When orthorhombic Hg2Cd3S3Se2 (Imm2) is calculated with MACE-MPA-0 (machine-learned potential), the lowest ω_opt(Γ) (< 0 if imaginary) is 21.67 cm^-1.

We ran GGA-PBEsol on tetragonal Sc3CoAu2 (P4/mmm) and found that its a-axis length is 3.221 Å, its c lattice constant is 10.12 Å, its volumetric mass density is 9.295 g cm⁻³ and its mean distance to the closest neighbouring atom is 2.807 Å.

When tetragonal MnPt7 (I4/mmm) (uniaxial [110] strain of +1.5%) is calculated with AM05, the electronic density of states near the Fermi level (within about 0.2 eV) is 1.153 states/eV per atom, the degree of spin polarisation around EF is 23.13 % and the highest spin moment of any atom is 3.565 μB.

We ran r²SCAN on orthorhombic Pt2NiZn (Pmmm) (ferromagnetic (100) sheets with alternating magnetization) and found that its volumetric mass density is 15.55 g cm⁻³ and its mean distance to the closest neighbouring atom is 2.641 Å.

When CoTeMoO6 (P21212) is calculated with rVV10 (remark: not the ground state), the magnetization M is 0.33 Bohr magnetons per atom.

When tetragonal SnGe4SiN8 (I-4) is calculated with GGA-PBEsol, the elastic-constant Debye temperature TD is 579.9 K.

When Hf2CoNi3Si4 (Cm) (+2.25% shear strain between [001] and [010]) is calculated with r²SCAN, the electronic density of states near the Fermi level (within about 0.2 eV) is 0.630 states/eV per atom, the strain-induced change in total energy is 1.652 meV per atom and the shear stress component is 1.798 GPa.

We ran AM05 on TiRu6Si5 (Cmmm) and found that its electronic density of states near the Fermi level (within about 0.4 eV) is 0.205 states/eV per atom.